Calculated properties

Pd1 Si3 Ti2 V2 [Pmmm]; optB86b-vdW (remark: doubtful: it includes the strain energy of another functional's geometry); enthalpy of formation -0.47 eV/atom
Bi2 Se1 Te2, atomically thin sheet, two monolayers in the same orientation, tellurium above bismuth; LDA (remark: doubtful); E_vac − E_CBM 5.17 eV
MoSiC2 [P63mc]; PW91; theoretical band-gap energy 0.00 eV
Ag1 Pt1 [P4/mmm], superlattice period 1 + 1; PBEsol (remark: doubtful); density of electronic states g(E) within roughly 0.4 eV on either side of the Fermi level 0.690 states/eV per atom